Within RPBE ΔSCF on r2SCAN+rVV10 geometries, a Ti atom (in ITi; bonded to I, and to 2 O and 2 Ru of the surface) of reacted TiI4 (split into ITi (on O and Ru) and 3 × I (on Ru)) on (2×2)-O/Ru(0001) (0.25 ML, hcp hollow) (at a coverage of 0.99/nm²) (remark: not checked against measurements; other products may be lower; less sure for a transition metal in a compound) is found to have a core-level Ti 2p3/2 binding-energy shift (relative to Ti bonded to 4 I in gaseous titanium tetraiodide, after adding the adsorbate-free surface's work function) of -3.01 eV.

Within r2SCAN ΔSCF on r2SCAN+rVV10 geometries, a surface Ti atom (bonded to 5 N, and to O of the adsorbate; level with the adsorbate-free surface's top heavy atom; one of 2 alike) beside intact adsorbed CO2 on clean TiN(100) (at a coverage of 0.86/nm²) (remark: its lab check passed, but had no case like this) is found to have a Ti 2p3/2 BE shift from the substrate signal of 0.31 eV, an initial-state term of ΔEB(Ti 2p3/2) relative to the substrate line of 0.44 eV and a final-state term of ΔEB(Ti 2p3/2) relative to the substrate peak of -0.13 eV.